TaSn$_2$S$_4$Se$_2$ [#8]
functional: r2SCAN+D3(BJ)
average DOS within approximately ±0.2 eV of the Fermi level: 0.212 states/eV per atom

CoPdSb$_2$(10$\bar{1}$0) slab [#164], 17.1 Å film
functional: r²SCAN
average DOS within approximately ±0.2 eV of the Fermi level: 0.590 states/eV per atom

IrIn$_2$(101) slab [#140], 12.8 Å film
functional: GAM
average DOS within approximately ±0.2 eV of the Fermi level: 0.501 states/eV per atom

Rh2Co, (0001) film, about 13 Å thick ({111} on the underlying cubic axes)
functional: HSE12s
average DOS within approximately ±0.2 eV of the Fermi level: 0.392 states/eV per atom
spin polarisation near the Fermi level: -47.90 %
largest local magnetic moment (spin contribution): 2.434 μ_B